Al₃AsSb₂ (I4̄m2) / PW91 / electron band mass: 0.10 m₀
CsF₄K₃ (Pm3̄m) / PBE / average volume per atom: 22 Å³ per atom